crystal & symmetry & case & functional & remark & result & measured \\
\hline
GaAlP2 & R3m & (11-20) surface, 3.9 Å film & PET-MAD-S 1.6 (machine-learned potential) & - & surface energy per unit area 0.8 J/m² & - \\
InGa3P2Sb2 & Cm & - & PBE & - & density of states N(E) averaged over approximately E$_F$ ± 0.4 eV 0.038 states/eV per atom & - \\
SrSnS$_3$ (strontium tin sulfide) & Pnma & (010) facet, 5.8 Å film & LDA & doubtful: it includes the strain energy of another functional's geometry & surface energy per unit area 0.8 J/m² & - \\
FeB-type hafnium monosilicide & - & (100) facet, 6.9 Å film & optB88-vdW & - & surface energy per unit area 2.6 J/m² & - \\
Fe3Ni3O8 & R-3m & - & CHGNet 0.3.0 (machine-learned potential) & - & cell volume per atom 11 Å³ per atom & - \\
indium monochloride & Cmcm & (100) facet, 4.3 Å film & HSE06@PBE & - & EA 2.7 eV & - \\
alpha-tungsten silicide & - & - & PBEsol & - & density of states N(E) averaged over approximately E$_F$ ± 0.2 eV 0.090 states/eV per atom & - \\
hafnium zirconate & P-4m2 & neutral $\mathrm{V_{O}}$ center (next to 2 Zr), under -1% of biaxial strain in the (001) plane, 24-atom cell & HSE06@PBE & - & theoretical widest DOS gap near the Fermi level E$_F$ 3.666 eV; theoretical electronic gap between occupied and empty levels 2.088 eV & - \\
copper indium phosphorus selenide & P-31c & two-dimensional crystal, 1 layer & PBEsol+D3(BJ) & - & ionization energy 5.0 eV & - \\
LaY$_2$AlO$_6$ (lanthanum yttrium aluminum oxide) & R3 & - & PBEsol & - & second-order elastic constant C$_{13}$ 99.53 GPa; second-order elastic constant C$_{33}$ 171.8 GPa; second-order elastic constant C$_{44}$ 55.37 GPa; Poisson's ratio (Hill) 0.336 & - \\
PdTa2S6 & - & sheet & r2SCAN & - & work function φ 5.6 eV & - \\
hexagonal tungsten mononitride & P-6m2 & (11-20) facet, 8.5 Å film & vdW-DF-C09 & - & density of states N(E) averaged over approximately E$_F$ ± 0.2 eV 0.534 states/eV per atom & - \\
MgZnO$_2$ (magnesium zinc oxide) & P3m1 & - & PBEsol & - & unit cell dimension a 3.267 Å; cell parameter along the c axis 5.130 Å; ρ$_{calc}$ 4.261 g/cc; mean nearest-neighbour distance 1.973 Å; shortest interatomic distance d$_{min}$ 1.965 Å & - \\
HfSSe & P-6m2 & - & r2SCAN+D3(BJ) & - & unit cell dimension a 3.579 Å; cell parameter along the c axis 12.73 Å & - \\
face-centered cubic copper & - & (311) facet, 4.3 Å film & PET-MAD-S 1.6 (machine-learned potential) & - & surface energy per unit area 1.9 J/m² & Cu (Fm-3m): mean surface energy 1.75 J/m² (in ultra high vacuum or helium) \\
stannite Cu$_2$HgSiTe$_4$ & - & $\mathrm{B_{Si}}$ center, 1 in 4 & AM05 & doubtful: it includes the strain energy of another functional's geometry & substitution energy 1.0 eV & - \\